Computed values

tetragonal ZrNi4P2 in P42/mnm, r²SCAN geometry by PBEsol => specific Sharvin conductance, (001) plane 0.670 ×10¹⁵ S/m², specific Sharvin conductance, (100) plane 0.590 ×10¹⁵ S/m², specific Sharvin conductance, (110) plane 0.601 ×10¹⁵ S/m², specific Sharvin conductance, (101) plane 0.650 ×10¹⁵ S/m², specific Sharvin conductance, (111) plane 0.637 ×10¹⁵ S/m²
cubic Ag2ScAl in Fm-3m by RPBE (remark: not checked against measurements) => specific Sharvin conductance, (001) plane 0.504 ×10¹⁵ S/m², specific Sharvin conductance, (110) plane 0.516 ×10¹⁵ S/m², specific Sharvin conductance, (111) plane 0.552 ×10¹⁵ S/m², mean ballistic G/A, averaged over all planes 0.526 ×10¹⁵ S/m²
TiReSi in P-62m, r2SCAN structure by LAK => specific Sharvin conductance, (0001) plane 0.298 ×10¹⁵ S/m², specific Sharvin conductance, (10-10) plane 0.140 ×10¹⁵ S/m², specific Sharvin conductance, (11-20) plane 0.145 ×10¹⁵ S/m², specific Sharvin conductance, (10-11) plane 0.274 ×10¹⁵ S/m²
D0a MoNi3, a < b setting by r2SCAN with spin–orbit coupling (remark: not checked against measurements) => specific Sharvin conductance, (001) plane 0.387 ×10¹⁵ S/m², specific Sharvin conductance, (100) plane 0.458 ×10¹⁵ S/m², specific Sharvin conductance, (010) plane 1.17 ×10¹⁵ S/m², specific Sharvin conductance, (110) plane 0.809 ×10¹⁵ S/m², specific Sharvin conductance, (101) plane 0.451 ×10¹⁵ S/m², specific Sharvin conductance, (011) plane 0.811 ×10¹⁵ S/m²
trigonal HgPt2Se3 in P-3m1, r²SCAN geometry by PBEsol => specific Sharvin conductance, (0001) plane 0.0805 ×10¹⁵ S/m², specific Sharvin conductance, (10-10) plane 0.120 ×10¹⁵ S/m², specific Sharvin conductance, (11-20) plane 0.120 ×10¹⁵ S/m², specific Sharvin conductance, (10-11) plane 0.0974 ×10¹⁵ S/m²
orthorhombic titanium diarsenide in Pnnm, r²SCAN meta-GGA geometry, axes labelled b, a, c from longest to shortest by HSE06 => specific Sharvin conductance, (111) plane 0.104 ×10¹⁵ S/m²
tetragonal Pt5AgSi in P4/mmm by RPBE (remark: not checked against measurements) => specific Sharvin conductance, (001) plane 0.837 ×10¹⁵ S/m², specific Sharvin conductance, (100) plane 0.866 ×10¹⁵ S/m², specific Sharvin conductance, (110) plane 0.853 ×10¹⁵ S/m², specific Sharvin conductance, (101) plane 0.894 ×10¹⁵ S/m², specific Sharvin conductance, (111) plane 0.853 ×10¹⁵ S/m², mean ballistic G/A, averaged over all planes 0.872 ×10¹⁵ S/m²
cubic potassium hexaboride in Pm-3m, r²SCAN geometry by LAK => specific Sharvin conductance, (001) plane 0.408 ×10¹⁵ S/m², specific Sharvin conductance, (110) plane 0.431 ×10¹⁵ S/m², specific Sharvin conductance, (111) plane 0.420 ×10¹⁵ S/m²
ScRuSi in Pnma, r2SCAN structure, axes b < a < c by r²SCAN => specific Sharvin conductance, (001) plane 0.543 ×10¹⁵ S/m², specific Sharvin conductance, (100) plane 0.389 ×10¹⁵ S/m², specific Sharvin conductance, (010) plane 0.668 ×10¹⁵ S/m², specific Sharvin conductance, (110) plane 0.601 ×10¹⁵ S/m², specific Sharvin conductance, (101) plane 0.483 ×10¹⁵ S/m², specific Sharvin conductance, (011) plane 0.656 ×10¹⁵ S/m²
hexagonal CaZn2 in P63/mmc, r²SCAN geometry by PBEsol => specific Sharvin conductance, (0001) plane 0.481 ×10¹⁵ S/m², specific Sharvin conductance, (10-10) plane 0.488 ×10¹⁵ S/m², specific Sharvin conductance, (11-20) plane 0.511 ×10¹⁵ S/m², specific Sharvin conductance, (10-11) plane 0.521 ×10¹⁵ S/m²
orthorhombic gallium in Cmcm, r2SCAN cell and atomic positions, with b > c > a by PBEsol (remark: the lattice has imaginary phonons at 295 K in one or more functionals) => specific Sharvin conductance, (111) plane 1.13 ×10¹⁵ S/m²
orthorhombic Al3Ni in Pnma, r²SCAN meta-GGA geometry, axes labelled b, a, c from longest to shortest by r²SCAN => specific Sharvin conductance, (001) plane 0.481 ×10¹⁵ S/m², specific Sharvin conductance, (100) plane 0.431 ×10¹⁵ S/m², specific Sharvin conductance, (010) plane 0.543 ×10¹⁵ S/m², specific Sharvin conductance, (110) plane 0.497 ×10¹⁵ S/m², specific Sharvin conductance, (101) plane 0.463 ×10¹⁵ S/m², specific Sharvin conductance, (011) plane 0.495 ×10¹⁵ S/m²
Nb2CAs MAX phase, r²SCAN geometry by PBEsol => specific Sharvin conductance, (0001) plane 0.654 ×10¹⁵ S/m², specific Sharvin conductance, (10-10) plane 0.562 ×10¹⁵ S/m², specific Sharvin conductance, (11-20) plane 0.565 ×10¹⁵ S/m², specific Sharvin conductance, (10-11) plane 0.572 ×10¹⁵ S/m²
orthorhombic Pt5Al3 in Pbam, r²SCAN meta-GGA geometry, axes labelled b, a, c from longest to shortest by PBEsol => specific Sharvin conductance, (001) plane 0.341 ×10¹⁵ S/m², specific Sharvin conductance, (100) plane 0.310 ×10¹⁵ S/m², specific Sharvin conductance, (010) plane 0.442 ×10¹⁵ S/m², specific Sharvin conductance, (110) plane 0.351 ×10¹⁵ S/m², specific Sharvin conductance, (101) plane 0.332 ×10¹⁵ S/m², specific Sharvin conductance, (011) plane 0.365 ×10¹⁵ S/m²
orthorhombic TaRuB in Pmma, crystal structure from r²SCAN, cell edges b, c, a in order of increasing length by HSE06 => specific Sharvin conductance, (111) plane 0.688 ×10¹⁵ S/m²
orthorhombic Sr2Pd in Pnma, r2SCAN-optimized geometry with lattice parameters b < a < c by PBEsol => specific Sharvin conductance, (111) plane 0.176 ×10¹⁵ S/m²